First-principles data

[r²SCAN] Ca5Au2Pb4 in Pbam, (120) surface: surface energy = 0.71 J/m2
[r²SCAN] hexagonal Hf2TaW3 in P63/mmc, (20-21) surface plane: surface energy = 3.02 J/m2
[r²SCAN] orthorhombic AgAl3Au2Ti3 in Cmcm, (001) surface plane: surface energy = 1.30 J/m2
[r2SCAN+rVV10] rhombohedral KLaSeTe in R3m, (11-20) surface plane: surface energy = 0.68 J/m2
[r²SCAN] tetragonal Al2SiZr in I4/mmm, (001) surface plane: surface energy = 1.42 J/m2
[r2SCAN+rVV10] trigonal ordered Mg0.5Cd1.5Sb4SiBr8 in P3m1, (0001) surface plane: surface energy = 0.10 J/m2
[r²SCAN] TiMoB3 in Cmcm, (151) surface: surface energy = 3.03 J/m2
[r2SCAN+rVV10] monoclinic ordered Hg0.5Cd0.5Te0.25Se0.75 in C2, (210) surface plane: surface energy = 0.36 J/m2
[r²SCAN] rhombohedral Cu3HfO12Ta3 in R-3, (10-10) surface plane (remark: perhaps lowered by a distortion): surface energy = 0.08 J/m2
[r2SCAN+U] GeMoO4 in P21212, (110) surface: surface energy = 1.21 J/m2
[r²SCAN] cubic Ca3I3P in I4132, (110) surface plane: surface energy = 0.29 J/m2
[r²SCAN] rhombohedral ordered Mg0.5Cd0.5S in R32, (01-11) surface plane: surface energy = 0.38 J/m2
[r²SCAN] Na3Ba2Th3F18 in Im-3m, (100) surface (remark: may be polar): surface energy = 0.62 J/m2
[r²SCAN] triclinic In7O24SbY8 in P-1, (01-1) surface plane: surface energy = 1.09 J/m2
[r²SCAN] tetragonal GeSrY in I4/mmm, (001) surface plane: surface energy = 0.47 J/m2
[r²SCAN] orthorhombic Nb7Ni3O20 in Cmmm, (100) surface plane: surface energy = 0.77 J/m2